- Bi₂Rh₃Sn [Cmcm]: r²SCAN Fermi-level density of states g(E_F) in the presence of SOC 0.50 per eV per atom
- AgGaPt₂Sc₄ [R-3m]: r²SCAN Fermi-level density of states g(E_F) in the presence of SOC 0.49 per eV per atom
- AlGa₂Pt₄Y [R-3m]: r²SCAN Fermi-level density of states g(E_F) in the presence of SOC 0.22 per eV per atom
- Ba2AgTl3 [Cm]: r²SCAN Fermi-level density of states g(E_F) in the presence of SOC 0.55 per eV per atom
- Hf₂Ni₂P₃ [C2/m]: r²SCAN Fermi-level density of states g(E_F) in the presence of SOC 0.38 per eV per atom, E_coh with spin-orbit coupling 5.53 eV atom⁻¹
- Au₃CuLa₂ [Fmmm]: r²SCAN Fermi-level density of states g(E_F) in the presence of SOC 0.63 per eV per atom
- AuGa₄Y₂Zn₃ [P-4m2]: r²SCAN Fermi-level density of states g(E_F) in the presence of SOC 0.30 per eV per atom
- SrCu4Au3O12 [Im-3]: r²SCAN Fermi-level density of states g(E_F) in the presence of SOC 0.52 per eV per atom
- Ir₅Zn [P4/mmm]: r²SCAN Fermi-level density of states g(E_F) in the presence of SOC 0.92 per eV per atom, E_coh with spin-orbit coupling 5.62 eV atom⁻¹
- La3Ni4Sb4 [Immm]: r²SCAN Fermi-level density of states g(E_F) in the presence of SOC 0.44 per eV per atom
- Mg₂Pd₃Sn₂ [R3m]: r²SCAN Fermi-level density of states g(E_F) in the presence of SOC 0.37 per eV per atom
- Y2Cd3Pb3 [Pmmm]: r²SCAN Fermi-level density of states g(E_F) in the presence of SOC 0.43 per eV per atom
- As₂BaCaPt₂ [P-3m1]: r²SCAN Fermi-level density of states g(E_F) in the presence of SOC 0.64 per eV per atom
- B₂GaRu₅Ta₂ [P4/mbm]: r²SCAN Fermi-level density of states g(E_F) in the presence of SOC 0.35 per eV per atom
- RuTa₃V₂ [P4/mmm]: r²SCAN Fermi-level density of states g(E_F) in the presence of SOC 0.89 per eV per atom, E_coh with spin-orbit coupling 6.56 eV atom⁻¹
- CSnTiZr [P-3m1]: r²SCAN Fermi-level density of states g(E_F) in the presence of SOC 0.41 per eV per atom